formula, symmetry, case, functional, remark, result
RbHS(11-20) surface, R3m, 15.5 Å thick film, r2SCAN+D3(BJ), -, ionization potential 4.8 eV
Mg4Rh2Ag3, P-3m1, "(10-10) surface, 7.7 Å film", mBEEF, doubtful: it includes the strain energy of another functional's geometry, surface energy 1.4 J/m²
Al2Ga2Se3S2, Cm, -, r2SCAN, -, energy of formation -0.7 eV per atom
ordered W1.5Mo0.5C, P2/m, -, r2SCAN, -, lattice constant a 7.041 Å; lattice constant b 3.017 Å; lattice constant c 7.064 Å
TaNb2 intermetallic, I4/mmm, "(001) face, 14.8 Å thick film", HSE06, -, work function 3.6 eV
ordered GaP0.25As0.5Sb0.25, P3m1, -, r2SCAN, -, lattice constant a 4.040 Å; lattice constant c 26.67 Å
cubic Laves phase PuAl2, -, "neutral Al-on-Pu antisite defect, plutonium-rich, 24 atoms/cell", AM05, doubtful: it includes the strain energy of another functional's geometry, defect formation energy 2.2 eV
RuRhPt2Al4 intermetallic, P4mm, "(110) face, 10.9 Å thick film", r2SCAN, -, mean distance to the nearest neighbour 2.527 Å; distance between the film's outermost nuclei 8.922 Å; shortest distance between two atoms 2.417 Å